Simulation summary

Formula & Case & Theory & Shortest interfacial Cl-Al bond, adsorbate Cl to substrate Al [angstrom] \\
\hline
atomic Cl adsorbed on fluorinated α-Al2O3(0001), with 5.1 terminal F and 5.1 bridging F per nm² & adsorbate loading of 0.73 per nm² & r²SCAN+rVV10 & 2.42 \\